First-principles data

At the PBEsol level, a neutral V vacancy (next to 8 Pd and 4 V) in V5Pd7 [C2/m] (36-atom cell) shows an average outward relaxation of the first-neighbor shell around the defect of -0.013 angstrom and a displacement d$_{max}$ of the most displaced host atom of 0.089 angstrom.
According to HSE06, O substituting for N in Zr$_{8}$C$_{5}$N$_{3}$ [R$\bar{3}$m] (1 of 6 replaced) (remark: doubtful: it includes the strain energy of another functional's geometry) has a substitutional energy of -1.79 eV.
At the LDA level, the L21 TiCo$_{2}$Al (110) surface (6.1 Å thick layer) shows a work function Φ of 4.92 eV.
According to r2SCAN, a neutral Mn-on-Pt antisite defect (next to 2 Mn and 10 Pt) in MnPt$_{8}$ [I4/mmm] (cell size N$_{atoms}$ = 27) has a density of states within about 0.4 eV of the Fermi energy of 0.915 states/eV per atom, a spin polarization P close to the Fermi level of 19.58 % and a largest local magnetic moment (spin contribution) of 4.149 μB.
At the HSE06 level, the Ta$_{2}$WGe$_{3}$Si$_{3}$ (001) surface [C2] (6.6 Å thick layer) shows a work function Φ of 4.19 eV.
At the HSE06 level, a (10-10)-oriented rhombohedral MgLaAu4Zn2 surface [R-3m, #166] (thickness t = 3.9 Å) shows a density of states within about 0.2 eV of the Fermi energy of 0.379 states/eV per atom.
According to MS-PBEl, a neutral vacancy on the Pd sublattice (11-fold site) in Pd$_{5}$AuIn$_{3}$ [P6$_{3}$/mcm] (36-atom cell, chemical potentials of the pure elements) (remark: doubtful: it includes the strain energy of another functional's geometry) has a formation energy of 0.52 eV.
According to HSE06, CoP$_{2}$O$_{7}$ [C2] (remark: doubtful: the run may have ended in a false, metastable or unconverged electronic or spin state) has a computed widest band gap in the vicinity of the Fermi level of 0.574 eV and a computed electronic gap between occupied and empty levels of 0.000 eV.
According to HSE06, the RuIr$_{2}$NiAl$_{4}$ (110) surface [P4mm] (6.3 Å thick layer) has a density of states within about 0.2 eV of the Fermi energy of 0.346 states/eV per atom.
At the r2SCAN+SOC level, Nb substituting for Al in Ti$_{3}$AlC [R$\bar{3}$m] (1 of 7 replaced) shows a substitutional energy of 1.75 eV.
According to r2SCAN, a neutral Pt-on-Ni antisite defect (site 3 of 3) in CoPt$_{3}$Ni$_{2}$ [C2/m] (36-atom cell, chemical potentials of the pure elements) has a formation energy of 0.26 eV.
At the PBEsol level, a neutral Ti-on-K antisite defect (site 1 of 2) in K$_{2}$TiWN$_{4}$ [I$\bar{4}$] (40-atom cell, chemical potentials of the pure elements) shows a formation energy of 3.46 eV.
At the r2SCAN level, a neutral O interstitial in Sc$_{2}$Ir$_{2}$O$_{7}$ [Fd$\bar{3}$m] (cell size N$_{atoms}$ = 44) shows a displacement d$_{max}$ of the most displaced host atom of 0.269 angstrom.
According to HSE06, the CrRu$_{5}$ (010) surface [Cm] (8.0 Å thick layer) has a computed bandgap of 0.00 eV.
At the r2SCAN level, the CsRbO (11$\bar{2}$0) surface [R3m] (8.2 Å thick layer) shows an electron affinity of 1.01 eV.
At the HSE06 level, Ta substituting for vanadium (site 2 of 3) in Ba$_{5}$V$_{5}$O$_{14}$ [P$\bar{3}$m1] (1 of 5 replaced) shows a net spin magnetization integrated over the cell of 5 μB and a largest local magnetic moment (spin contribution) of 2.044 μB.